Simulation summary

According to DD-PBE0 on HSE06 geometries, the complex formed by Hf replacing Al and Hf replacing Al (HfAl–HfAl) in sapphire (Al₂O₃) (charge -1, spin 1/2, about Ci symmetry, nucleus: Al with 6 O at 1.84 to 2.00 Å, 2.91 Å from the atom with the most spin, mean of 2 alike) (remark: the isotropic part lacks core polarization) has an isotropic ²⁷Al hyperfine coupling a of 8.63 MHz and an axial ²⁷Al hyperfine coupling b (A∥ = a + 2b) of 0.39 MHz.